Computed values

cubic MnRhCoGe (F4̄3m), uniaxial strain ε = -1% along [111] by r2SCAN → uniaxial stress, positive in tension -2.966 GPa
cubic Zr₃InN (Pm3̄m), under uniaxial strain of -3% in the [001] direction, other dimensions fixed by BEEF-vdW → uniaxial stress, positive in tension -5.108 GPa
tetragonal PbSnSeTe (P4mm), under uniaxial strain of +3% in the [001] direction, other dimensions fixed by PBEsol → uniaxial stress, positive in tension 1.716 GPa
PtSn4-type IrSn₄, uniaxial strain ε = +2% along [001] by r2SCAN → uniaxial stress, positive in tension 2.307 GPa
hexagonal YbPt₅ (P6/mmm), uniaxial strain ε = +1.6% along [0001] by r2SCAN → uniaxial stress, positive in tension 5.046 GPa
rhombohedral CuInSn₆ (R3̄), uniaxial strain ε = -2.4% along [11̄00] by HSE06 → uniaxial stress, positive in tension 0.979 GPa
cubic C₄H₆AuF₆N₂P (Pa3̄), under uniaxial strain of +2% in the [110] direction, other dimensions fixed by rVV10 → uniaxial stress, positive in tension 0.439 GPa